DFT results

[HSE06] FeB-type HfSi: density of electronic states g(E) within roughly 0.4 eV on either side of the Fermi level = 0.201 states/eV per atom
[BEEF-vdW] As2GeSnTe4Ti4 (space group I-42m, No. 121), under 4.5 GPa pressure: density of electronic states g(E) within roughly 0.4 eV on either side of the Fermi level = 0.566 states/eV per atom
[HSE06] AgAu (space group Pmma, No. 51): density of electronic states g(E) within roughly 0.4 eV on either side of the Fermi level = 0.241 states/eV per atom
[optB88-vdW] Hf2Ta3Ti6Zr (space group Cmmm, No. 65): density of electronic states g(E) within roughly 0.4 eV on either side of the Fermi level = 1.514 states/eV per atom
[r2SCAN+SOC] HfN6Y4Zr (space group C2/m, No. 12): density of electronic states g(E) within roughly 0.4 eV on either side of the Fermi level = 0.186 states/eV per atom, enthalpy of mixing ΔH_mix from the Immm end members Y2HfN3 and Y2ZrN3 = -0.796 meV per atom
[PBEsol] Fe8Co2SnSi (space group I4/mmm): density of electronic states g(E) within roughly 0.4 eV on either side of the Fermi level = 0.832 states/eV per atom, spin polarisation near the Fermi level = 0.15 %, G_VRH = 88.95 GPa, VRH Young's modulus = 234.4 GPa, elastic constant C11 = 344.9 GPa, elastic constant C12 = 105.9 GPa
[LDA+SOC] Zr2FeAl3 (space group R-3m): density of electronic states g(E) within roughly 0.4 eV on either side of the Fermi level = 1.019 states/eV per atom, largest on-site spin moment = 1.229 μ_B, largest magnitude of the atomic orbital moment μ_L = 0.058 μ_B
[HISS+SOC] Nb3CuAu2Zn6 (space group Cmmm), -3.6% uniaxial strain along [010]: density of electronic states g(E) within roughly 0.4 eV on either side of the Fermi level = 0.305 states/eV per atom, uniaxial stress (+ tensile, − compressive) = -3.078 GPa
[GAM] YCu3AgZn2 (space group Fmm2): density of electronic states g(E) within roughly 0.4 eV on either side of the Fermi level = 0.455 states/eV per atom, enthalpy of mixing ΔH_mix from the I4/mmm end members YCu4Zn2 and YAg4Zn2 = 21.73 meV per atom
[vdW-DF3-opt2] CuPd2V (space group P4/mmm, No. 123): density of electronic states g(E) within roughly 0.4 eV on either side of the Fermi level = 0.873 states/eV per atom
[PBEsol] C6Ti3WZr2 (space group P4/mmm, No. 123): density of electronic states g(E) within roughly 0.4 eV on either side of the Fermi level = 0.293 states/eV per atom, G_VRH = 193.7 GPa, VRH Young's modulus = 468.5 GPa, elastic constant C11 = 508.8 GPa, elastic constant C12 = 181.9 GPa, elastic constant C13 = 113.4 GPa
[HSE06] AuInLaZn2 (space group F222, No. 22): density of electronic states g(E) within roughly 0.4 eV on either side of the Fermi level = 0.525 states/eV per atom